{"formula": "Au1 In2 Pd2", "case": "(100)-oriented film, about 11 Å thick, orientation given in the ordered crystal's axes, with copper in place of the outermost indium", "xc": "PBEsol", "density of states within about 0.2 eV of the Fermi level [states/eV per atom]": 0.378}
{"formula": "(110) Ta5 W3 surface", "sg": "P4/mmm", "case": "6.8 Å thick", "xc": "HSE06", "remark": "doubtful", "density of states within about 0.2 eV of the Fermi level [states/eV per atom]": 0.699}